Simulation summary

## trigonal InAlN₂ (No. 156)
GGA-PBEsol results
lattice parameter a: 3.304 Å
cell length c: 5.442 Å
density: 5.481 g/cm3
⟨d_NN⟩: 1.953 Å
shortest Al–neighbor distance in the first coordination shell: 1.867 Å
longest Al–neighbour distance in the first coordination sphere: 1.984 Å

## hexagonal close-packed titanium, ε_biax = +0.5% in the (0001) plane
GGA-PBE results
lattice parameter a: 2.954 Å
cell length c: 4.630 Å
density: 4.544 g/cm3
⟨d_NN⟩: 2.875 Å
shortest Ti–neighbor distance in the first coordination shell: 2.875 Å
longest Ti–neighbour distance in the first coordination sphere: 2.954 Å
measured: unstrained Ti (A3 (hcp), P63/mmc): a = 2.95, c = 4.688 Å; unstrained Ti (P63/mmc): density 4540 kg/m³, or 4.54 g/cm³ (at STP)